Calculated properties

Q: What does transition-state theory on HSE06-D3(BJ)//r²SCAN+rVV10 with a ωB97M-V cluster correction give for the reaction O-WF3(OH)2* + H2O → O-WF2(OH)3* + HF (co-reactant's ligand exchange; following O-H* + WF6 → O-WF5* + HF and then O-WF5* + H2O → O-WF4(OH)* + HF and then O-WF4(OH)* + H2O → O-WF3(OH)2* + HF; the grafted W is bonded to one O of the surface) on α-cristobalite SiO2(101) surface with 4.9 single silanol groups/nm² (calculated in a cell of 1.63 square nanometers) (remark: r2SCAN+rVV10 missed its lab check on barriers; a higher saddle may lie on the way; the products lie above the transition state)?
A: The base-10 logarithm of the forward reaction rate constant (s⁻¹) from the adsorbed complex at 300 °C is 1.7 and the base-10 logarithm of the forward reaction rate constant (s⁻¹) from the adsorbed complex at 400 °C is 3.2.

Task: estimate the transition-state theory on HSE06-D3(BJ)//r²SCAN+rVV10 result for the reaction H2O → OH* + H* (dissociative adsorption) on bare InAs(110) (1.57 nm² cell) (remark: r2SCAN+rVV10 missed its lab check on barriers).
Answer: log10 of the surface reaction rate constant in s⁻¹, starting from the adsorbed state, at 300 °C -0.6 and log10 of the surface reaction rate constant in s⁻¹, starting from the adsorbed state, at 400 °C 1.4

Task: estimate the transition-state theory on rev-vdW-DF2//r²SCAN+rVV10 result for the reaction SiHCl2* → SiCl2* + H* (decomposition of an adsorbed fragment; the group's H moves to a surface Si atom that is three or more bonds from its site, and its Si atom bonds to a surface Si atom that is bonded to its site) at neighbouring atoms of two dimers in one row (Si-SiHCl2 and Si-H) on Si(001)-(2×1), bare except at the reaction site (cell cross-section 2.36 nm² parallel to the surface) (remark: r2SCAN+rVV10 missed its lab check on barriers; a lower path may exist; the reference surface isn't in its lowest form; the reference surface relaxed to a lower form).
Answer: log10 k (k in s⁻¹) at 400 °C 6.9, log10 k (k in s⁻¹) at 600 °C 8.3, log10 k (k in s⁻¹) at 800 °C 9.2 and log10 k (k in s⁻¹) at 1000 °C 9.8

Q: What does transition-state theory on r²SCAN+rVV10 give for the reaction SiH3* → SiH2* + H* (decomposition of an adsorbed fragment; the group's H moves to a surface Al atom that is three or more bonds from its site, and its Si atom bonds to a surface N atom that is two bonds from its site) at two bonded surface atoms (Al-H and N-SiH3) on otherwise clean AlN(10-10) (1.23 nm² cell) (remark: this method missed its lab check on barriers)?
A: The log₁₀ k at 1100 °C (barrier crossing, k in s⁻¹) is 8.1, the log₁₀ k at 1350 °C (barrier crossing, k in s⁻¹) is 8.8 and the log₁₀ k at 1600 °C (barrier crossing, k in s⁻¹) is 9.4.

Task: estimate the transition-state theory on HSE06-D3(BJ)//r²SCAN+rVV10 result for the etch step (*Ge)2(*GeH)Ge(OH) + H2O(g) + NH3(g) → (*Ge)(*GeH)Ge(OH)2 + *GeH + NH3(g) (H2O breaking the Ge-Ge back bond, with NH3 as the proton's relay) on Ge(100)-(2×1):H with one H per dimer atom (computational cell spanning 1.28 nm² in the surface plane) (remark: r2SCAN+rVV10 missed its lab check on barriers; a barrierless path may exist).
Answer: log10 k (k in s⁻¹, reaction from the adsorbed state, 25 °C) -20.0, log10 k (k in s⁻¹, reaction from the adsorbed state, 250 °C) -6.8 and log10 k (k in s⁻¹, reaction from the adsorbed state, 600 °C) 0.3

Task: estimate the transition-state theory on r²SCAN+rVV10 result for the reaction BCl3 → BCl2* + Cl* (dissociative adsorption) on bare Pt(111) (1.07 nm² cell) (remark: this method missed its lab check on barriers; its electronic state is in doubt).
Answer: log10 of the surface reaction rate constant in s⁻¹, starting from the adsorbed state, at 100 °C 11.6, log10 of the surface reaction rate constant in s⁻¹, starting from the adsorbed state, at 200 °C 11.9, log10 of the surface reaction rate constant in s⁻¹, starting from the adsorbed state, at 300 °C 12.1 and log10 of the surface reaction rate constant in s⁻¹, starting from the adsorbed state, at 400 °C 12.2

Task: estimate the transition-state theory on HSE06-D3(BJ)//r²SCAN+rVV10 with a ωB97M-V cluster correction result for the etch step (*N)3Si(NH2) + HCl(g) → (*N)2SiCl(NH2) + *NH (HCl breaking the Si-N back bond) on β-Si3N4(10-10) (NH2: 4.5 nm⁻², NH: 4.5 nm⁻²) (computational cell spanning 1.32 nm² in the surface plane) (remark: r2SCAN+rVV10 missed its lab check on barriers; a higher saddle may lie on the way; a proton is already shared or passed in the adsorbed state; the saddle covers only a later part of the step).
Answer: log10 k (k in s⁻¹, reaction from the adsorbed state, 25 °C) -26.1, log10 k (k in s⁻¹, reaction from the adsorbed state, 250 °C) -9.5 and log10 k (k in s⁻¹, reaction from the adsorbed state, 600 °C) -0.6

Task: estimate the transition-state theory on HSE06-D3(BJ)//r²SCAN+rVV10 result for the reaction Co(CO)3(NO) → Co(CO)2(NO)* + CO (neutral ligand's displacement) on hydroxylated monoclinic HfO2(-111), with 2.3 terminal OH and 2.3 bridging OH per nm² (1.31 nm² cell) (remark: not checked against measurements; a higher saddle may lie on the way; a more strongly bound state lies off this path; its electronic state is in doubt; the products lie above the transition state).
Answer: log10 of the surface reaction rate constant in s⁻¹, starting from the adsorbed state, at 100 °C 3.1, log10 of the surface reaction rate constant in s⁻¹, starting from the adsorbed state, at 200 °C 5.2, log10 of the surface reaction rate constant in s⁻¹, starting from the adsorbed state, at 300 °C 6.6 and log10 of the surface reaction rate constant in s⁻¹, starting from the adsorbed state, at 400 °C 7.6

Task: estimate the transition-state theory on rev-vdW-DF2//r²SCAN+rVV10 result for the reaction O-H* + (O)2MoCl3* → (O)3MoCl2* + HCl (later ligand exchange; following O-H* + MoCl5 → O-MoCl4* + HCl and then O-H* + O-MoCl4* → (O)2MoCl3* + HCl; the grafted Mo is bonded to two O and one OH of the surface) on α-phase Al2O3(0001) surface after hydroxylation, with an areal density of bridging OH of 15.3 nm⁻² (cell cross-section 1.37 nm² parallel to the surface) (remark: r2SCAN+rVV10 missed its lab check on barriers; a higher saddle may lie on the way; the products lie above the transition state).
Answer: log10 k (k in s⁻¹) at 100 °C 5.9, log10 k (k in s⁻¹) at 200 °C 7.3, log10 k (k in s⁻¹) at 300 °C 8.2 and log10 k (k in s⁻¹) at 400 °C 8.8

Q: What does transition-state theory on r²SCAN+rVV10 give for the reaction O-GaEt2* + O3 → O-GaEt(CH2CH2-OOOH)* (oxidant's insertion; following O-H* + GaEt3 → O-GaEt2* + C2H6; the grafted Ga is bonded to one O and one OH of the surface) on hydroxylated β-Ga2O3(010), with 5.8 terminal OH and 5.8 bridging OH per nm² (1.37 nm² cell) (remark: not checked against measurements; a higher saddle may lie on the way; a lower path may exist; an electron probably moves on adsorption; one determinant describes ozone poorly; the surface has already gained unpaired spins)?
A: The log10 of the surface reaction rate constant in s⁻¹, starting from the adsorbed state, at 100 °C is -4.0, the log10 of the surface reaction rate constant in s⁻¹, starting from the adsorbed state, at 200 °C is -0.5, the log10 of the surface reaction rate constant in s⁻¹, starting from the adsorbed state, at 300 °C is 1.8 and the log10 of the surface reaction rate constant in s⁻¹, starting from the adsorbed state, at 400 °C is 3.4.

Task: estimate the transition-state theory on RPBE//r²SCAN+rVV10 result for the etch step *InF3 + *O + HF(g) + H2O(g) → *InF3-F + *O-H + H2O(g) (HF splitting its H-F bond over InF3 and O, with H2O as the proton's relay) on fluorinated Ia-3 In2O3(111) carrying 10.1 F per square nanometre (at a site with one In that starts bonded to O at 2.09, O at 2.17, O at 2.29, F at 2.11, F at 2.16 and F at 2.24 Å, 1.78 nm² cell) (remark: not checked against measurements; a higher saddle may lie on the way; a lower path may exist; a surface atom is also pulled from its site; the products lie above the transition state; the surface has many forms, and lower ones may exist).
Answer: log10 k (k in s⁻¹, reaction from the adsorbed state, 25 °C) -3.8, log10 k (k in s⁻¹, reaction from the adsorbed state, 250 °C) 3.4 and log10 k (k in s⁻¹, reaction from the adsorbed state, 600 °C) 7.3